Within r2SCAN meta-GGA, gallium vacancy near the heterointerface of pseudomorphic In₀.₅Ga₀.₅As grown on InP(001) (5.2 Å from the interface 1 plane, in In₀.₅Ga₀.₅As, coordinated to 4 As) (remark: one site in one model; a metastable level in HSE06; a broken-symmetry spin state; the same calculation in HSE06 missed its lab check) is found to have an energy of the -1/-2 transition level relative to the valence-band edge of In₀.₅Ga₀.₅As of 0.06 eV. Within r2SCAN meta-GGA, S on As's site with added H near the interface of Al2O3 on As-terminated In0.5Ga0.5As(001) (4.0 Å into the In0.5Ga0.5As from interface 1, the upper As-terminated (001) face of In0.5Ga0.5As against Al2O3) (remark: one site in one model; one charge is only metastable; the same calculation in HSE06 missed its lab check) is found to have an energy of the +1/0 transition level relative to the valence-band edge of In₀.₅Ga₀.₅As of -0.58 eV.